Ba3TiMoO8 [R3m]
functional: PET-MAD-S 1.6 (machine-learned potential)
volume: 16.9 Å³ per atom

Mg5S3Te2 (100) [I-4m2], d_slab = 6.4 Å
functional: HSE
calculated band gap: 2.75 eV

CeOPRu (100) [P4/nmm], d_slab = 7.9 Å
functional: MACE-MPA-0 (machine-learned potential)
surface energy: 1.43 J/m²

CoCu [P-3m1]
functional: MACE-MPA-0 (machine-learned potential)
volume: 11.4 Å³ per atom

MoS8W3 [Pmm2], neutral missing W atom (v_W) (site 3 of 3), pure-element reservoirs, 24-atom supercell
functional: DFT-LDA
remark: doubtful: it includes the strain energy of another functional's geometry
formation energy: 6.66 eV

Cu2Sb, (001) film, about 12 Å thick, with Pb for the outermost Sb
functional: GGA-PBE
density of states within about 0.2 eV of the Fermi level: 0.377 states/eV per atom

Al2GaP3 (010) [Imm2], d_slab = 17.4 Å
functional: HSE06@PBE
ionization potential: 6.01 eV

C49 TiSi2 [Cmcm], (001) surface, 8.8 Å film
functional: GGA-PBEsol
density of states within about 0.2 eV of the Fermi level: 0.340 states/eV per atom

ScInNb2S4Se4 [Cm]
functional: PBE+D3(BJ)
mean spacing of the layers: 5.828 Å

AsIn5PSb3 (11-20) [R3m], d_slab = 8.9 Å
functional: PBEsol+D3(BJ)
ionization potential: 4.69 eV

indium(II) sulfide [C2/m], atomically thin sheet, N = 5 layers
functional: r2SCAN+D4
calculated band gap: 2.02 eV
expt.: bulk InS (orthorhombic, Pnnm): band gap = 1.9 eV

MnS2 [Pa-3], (001) surface, 8.3 Å film
functional: GGA-PBE
net magnetic moment: 0.76 μB per atom

TiCuAl4 [Cmmm], neutral Al vacancy (site 3 of 5), 24-atom cell, from the pure elements
functional: GGA-PBE
formation energy: 0.62 eV

LiMnPd2 (110) [Fm-3m], d_slab = 6.4 Å
functional: r²SCAN
remark: doubtful: it includes the strain energy of another functional's geometry
surface energy: 1.35 J/m²

AlCo2Ta (110) [P4/mmm], d_slab = 7.9 Å
functional: GGA-PBEsol
surface energy: 2.62 J/m²

GeO4Sn (100) [I-4m2], d_slab = 3.9 Å
functional: HSE06@PBE
ionization potential: 9.01 eV

MoS2Se2Ti [P3m1], As incorporated on the S sublattice (As_S) (next to 3 Mo), substituted fraction x = 1/8
functional: rVV10
density of states within about 0.4 eV of the Fermi level: 0.428 states/eV per atom

gallium monophosphide, (10-10)-oriented film, about 10 Å thick, with arsenic in place of the outermost phosphorus
functional: PBE0@PBE
electron affinity: 3.16 eV

B3P2N [Cmc21], O substituting for N, 1 in 8
functional: r²SCAN
calculated widest gap near the Fermi level: 1.273 eV
calculated gap between filled and empty levels: 0.000 eV

AlGaNP (11-20) [P3m1], d_slab = 5.3 Å
functional: WC
calculated band gap: 1.03 eV

1T-chromium ditelluride, atomically thin sheet, N = 4 layers
functional: optB88-vdW
work function: 5.32 eV

GeRe2Si (001) [P21], d_slab = 9.7 Å
functional: GGA-PBEsol
density of states within about 0.2 eV of the Fermi level: 0.693 states/eV per atom

AsIn2N (100) [Pmn21], d_slab = 5.8 Å
functional: GGA-PBE
surface energy: 0.48 J/m²

GeSi [Cm], In incorporated on the Si sublattice (In_Si) (site 4 of 5), substituted fraction x = 1/15
functional: GGA-PBEsol
calculated gap between filled and empty levels: 0.000 eV

Ag2InGaSe4 [I-4]
functional: revPBE+D3(BJ)
highest zone-centre vibration of the computed cell: 238.9 cm⁻¹

elemental iron, (0001)-oriented film, about 10 Å thick, with nickel in place of the outermost iron
functional: GGA-PBEsol
remark: doubtful
work function: 5.05 eV

Fe2GaPrSb [I4mm]
functional: DFT-LDA
remark: doubtful; 4f levels left out
calculated band gap: 0.00 eV

WGeSi [I4mm], (110) surface, 9.2 Å film
functional: GGA-PBEsol
work function: 4.48 eV

ilmenite-type zinc metatitanate (0001), d_slab = 9.4 Å
functional: SevenNet-l3i5 (machine-learned potential)
surface energy: 0.46 J/m²

thorite (thorium(IV) silicate), (110) surface plane, d_slab = 10.1 Å
functional: r2SCAN+D4
ionization potential: 7.27 eV

MoRu [R-3m]
functional: GGA-PBE
calculated band gap: 0.00 eV
expt.: Mo0.5Ru0.5 (alloy): band gap = 0 eV (a metal, no gap)

AlCu2InO4 (11-20) [P-3m1], d_slab = 7.7 Å
functional: DFT-LDA
ionization potential: 4.91 eV